Calculated properties

At the PBEsol level, Pb substituting for In in Mg3In [P63/mmc] (1 in 12) shows a density of states within about 0.4 eV of the Fermi energy of 0.434 states/eV per atom.

At the r2SCAN level, the (110) surface of Ca3Y [P4/nmm, No. 129] (8.0 Å film) shows an average nearest-neighbor distance of 3.658 Å, a distance between the top and bottom atomic planes of the slab of 5.577 Å and a smallest interatomic separation of 3.267 Å.